{"formula": "H at the Σ3 (111)[1-10] symmetric tilt grain boundary (coherent twin) in fcc Al", "case": "1.21 solute atoms per nm²", "xc": "DFT-PBEsol", "remark": "the same calculation in r2SCAN missed its lab check; the solute's site lies off the boundary plane", "E_seg at the most stable site (reference: most stable site in bulk Al, negative = bound) [eV]": -0.05}